[r²SCAN] In2GaAl3Sb6 (P3m1), neutral In monovacancy (site 2 of 2), 36-atom cell, chemical potentials of the pure elements (remark: doubtful): defect formation energy = 2.42 eV
[vdW-DF3-opt1] V13Pd3 (Amm2), neutral vanadium monovacancy (site 2 of 7), V-rich case, periodic cell with 32 atoms (remark: doubtful: it includes the strain energy of another functional's geometry): defect formation energy = 2.30 eV
[HSE06] InAl2N3 (Cc), neutral N vacancy (site 2 of 3), 36-atom cell, from the pure elements (remark: doubtful: it includes the strain energy of another functional's geometry): defect formation energy = 4.48 eV
[PET-OMat-S (machine-learned potential)] Ti8N3O (C2/m), neutral Ti interstitial, 36-atom cell, chemical potentials of the pure elements: defect formation energy = 4.66 eV
[HSE06] La8PtPd5 (I-4), neutral Pd vacancy (site 1 of 2), 28-atom cell, from the pure elements (remark: doubtful: it includes the strain energy of another functional's geometry): defect formation energy = 1.90 eV
[optPBE-vdW] Zn4SSeTe2 (I-4), neutral Te vacancy (site 1 of 2), 32-atom cell, from the pure elements (remark: doubtful: it includes the strain energy of another functional's geometry): defect formation energy = 2.53 eV
[MS0] In2Al2N3As (Pm), neutral Al-on-In antisite defect (site 2 of 4), 32-atom cell, chemical potentials of the pure elements (remark: doubtful: it includes the strain energy of another functional's geometry): defect formation energy = -2.25 eV
[PBEsol] AuAl7 (Fm-3m), neutral Au monovacancy, Au-rich case, periodic cell with 64 atoms (remark: doubtful): defect formation energy = 1.57 eV
[vdW-DF-cx] CaYZn4 (Immm), neutral Y interstitial, 24-atom cell, chemical potentials of the pure elements (remark: doubtful: it includes the strain energy of another functional's geometry): defect formation energy = 1.80 eV
[r2SCAN+rVV10] MnCo2Sn (P4/mmm), neutral Co-on-Sn antisite defect, 32-atom cell, chemical potentials of the pure elements: defect formation energy = -0.01 eV
[HSE06] Zr2Pd9Al (P4/mmm), neutral Al-on-Zr antisite defect, 24-atom cell, chemical potentials of the pure elements (remark: doubtful: it includes the strain energy of another functional's geometry): defect formation energy = 1.17 eV
[r2SCAN-L] Ni3InSnSe2 (R-3m), neutral Sn monovacancy, 28-atom cell, chemical potentials of the pure elements (remark: doubtful: it includes the strain energy of another functional's geometry): defect formation energy = 1.09 eV
[PET-MAD-S 1.6 (machine-learned potential)] Ti4Pd5Zn (P4/mmm), neutral Ti monovacancy (site 2 of 2), 40-atom cell, chemical potentials of the pure elements: defect formation energy = 1.75 eV
[r²SCAN] Cu2InO4 (I4_1/a), neutral He at an interstitial site, 28-atom cell, chemical potentials of the pure elements: defect formation energy = 2.68 eV
[optB88-vdW] Y2ZrInO (P4/mmm), neutral Zr vacancy, 30-atom cell, from the pure elements (remark: doubtful: it includes the strain energy of another functional's geometry): defect formation energy = 0.48 eV
[PBEsol] Mg3Pd12Al (P4/mmm), neutral Mg vacancy (site 1 of 2), 32-atom cell, from the pure elements: defect formation energy = 3.33 eV